First-principles data

| compound | symmetry | functional | result |
|---|---|---|---|
| SnSiO4 | Fmmm | DFT-r2SCAN | computed smallest direct gap 3.080 eV |
| AlAgCu | Imma, #74 | PET-MAD-S 1.6 (machine-learned potential) | volume 15.5 Å³ per atom |